Calculated properties

rhombohedral O12Sc6W [R-3, No. 148] was studied in SCAN0, where its calculated band gap equals 5.73 eV.
Within hybrid DFT (HSE06), tetragonal LiNaRaSe4Sn [I-4, No. 82] (biaxially strained by -2.4% in the (001) plane) is found to have a lattice constant a of 7.196 Å, a lattice constant c of 8.904 Å, a density of 4.974 g/cm³, a mean distance to the nearest neighbour of 2.673 Å, a shortest distance from Ra to its first shell of neighbours of 3.390 Å and a longest distance from Ra to its first shell of neighbours of 3.615 Å.